Calculated properties

Calculations on La-doped Σ3 (111)[1-10] symmetric tilt grain boundary in bcc Mo (substituting on the most open Mo site, one solute atom per 0.69 nm²) with r2SCAN (remark: this method missed its lab check) yield a solute segregation energy, referenced to a substitutional site in bulk Mo (negative values favour segregation) of -1.66 eV.